First-principles data

When the reaction NH2* → NH2(g) (desorption of a radical) at a surface Si atom on 2×1-reconstructed 3C-SiC(001) surface, otherwise fully H-terminated (H bonded to a neighbouring Si, A = 1.52 nm² per cell) is calculated with HSE06-D3(BJ)//r2SCAN+rVV10 (remark: not checked against measurements), the desorption energy, ΔE_des is 4.31 eV.